Calculations on the gas-phase dissociation FeCpCl⁺ → FeCp⁺ + Cl with ωB97M-V//ωB97X-D3(BJ) (remark: not checked against measurements; a ground state's spin is unsure; spin-contaminated) yield a dissociation energy at 0 K of 2.97 eV.
With ωB97M-V//ωB97X-D3(BJ), we obtain for gas-phase elimination of the PF3⁻ anion from W(PF3)3⁻ to leave W(PF3)2 (remark: not checked against measurements) a dissociation energy at 0 K of 5.29 eV.